Calculated properties

At the RPBE level, interstitial C at the asymmetric 52.2° grain boundary (3 -4 0)/(2 -11 10) (Σ75) in CsCl-type NiAl (site ranked 35 of 108 from the most stable by a learned potential, 0.81 solute atoms per nm²) (remark: not checked against measurements; may depend on the cell's size) shows a segregation energy relative to the most stable site in bulk NiAl (negative if bound) of -1.03 eV.